crystal; symmetry; case; method; remark; result
perovskite rubidium copper trifluoride (100) surface; I4/mcm; 11.8 Å thick; DFT (PBEsol); -; surface energy 0.33 J/m²
Rb2TeBr4I2; I4/m; -; AM05; -; electron effective mass 0.53 electron masses
ZrIr2Ni; P4/mmm; Co(Ni) defect, on 1 of 8 sublattice sites; DFT (PBEsol); -; density of states within about 0.4 eV of the Fermi level 0.773 states/eV per atom
ScIn2Ga3N6; P3m1; -; MACE-MPA-0 (machine-learned potential); -; bulk modulus 117 GPa
ordered Mg0.375Cd0.125Zn0.5S; Cm; Cu(Mg) defect (site 2 of 3), on 1 of 6 sublattice sites; hybrid DFT (HSE06); -; "computed widest gap near the Fermi level 1.970 eV; computed gap between filled and empty levels 1.014 eV; net spin moment of the cell 1 μB; largest spin moment on one atom 0.573 μB"
BaSr2Bi2; P-3m1; -; LMBJ; -; hole mass (harmonic mean over directions) 0.287 m_e
tin ditelluride (SnTe2); P6_3mc; Al(Sn) defect, on 1 of 8 sublattice sites; vdW-DF3-opt1; -; density of states within about 0.4 eV of the Fermi level 0.564 states/eV per atom
NbWTe4; P-3m1; -; rVV10; doubtful: a reported test of magnetic order or of stability may not show what is said of it; density of states within about 0.4 eV of the Fermi level 0.510 states/eV per atom